Computed values

MeCN adsorbed on α-cristobalite SiO2(101) with 4.9 single silanols per nm², coverage 0.61 per nm², intact
functional: r2SCAN+rVV10
E_def(surface): 0.17 eV
adsorbate distortion energy: 0.00 eV
interaction energy between the deformed adsorbate and the deformed surface: -0.87 eV
E_c^nl contribution to E_ads: -0.17 eV
adsorption ΔZPE: 0.04 eV
ω_max of the adsorbate (harmonic): 3125 1/cm

N dangling bond (backed by three Si) near the interface of Si3N4 on Si(111), 5.1 Å into the amorphous Si3N4 from interface 1
functional: DFT-HSE06
remark: one site in one model; shallow levels aren't counted
most stable charge state over the full Si bandgap: -1 e

AlNiZr (P-62m, no. 189), r2SCAN structure
functional: r2SCAN + Boltzmann transport with a constant relaxation time
remark: this method missed its lab check on Hall coefficients for a constant mean free path; so anisotropic that a polycrystal's value can lie far from the mean
ordinary low-field Hall coefficient R_H for B ∥ a at 295 K (negative for electrons): -2.21 ×10⁻¹⁰ m³/C
weak-field ordinary Hall constant at 295 K for a c-axis field (positive if hole-like): 48.5 ×10⁻¹⁰ m³/C
directional mean of the ordinary Hall coefficient for ω_cτ ≪ 1 at 295 K (R_H < 0 for electrons): 14.7 ×10⁻¹⁰ m³/C

uncovered (111) face of copper, C atom (in C8H8O2Ru; bonded to O and Ru, and to Cu of the surface; one of 2 alike) of reacted tricarbonyl(1,3-cyclohexadiene)ruthenium (split into C8H8O2Ru (on Cu) and CO (on Cu)), coverage 1.14 per nm²
functional: r2SCAN ΔSCF on r2SCAN+rVV10 geometries
remark: not checked against measurements; other products may be lower
core-level C 1s binding-energy shift (relative to C bonded to O and Ru in gaseous Ru(chd)(CO)3, after adding the adsorbate-free surface's work function): -2.10 eV
initial-state part of the C 1s shift (relative to C bonded to O and Ru in gaseous Ru(chd)(CO)3, after adding the adsorbate-free surface's work function): 0.57 eV
final-state (screening) part of the C 1s shift (relative to C bonded to O and Ru in gaseous Ru(chd)(CO)3, after adding the adsorbate-free surface's work function): -2.67 eV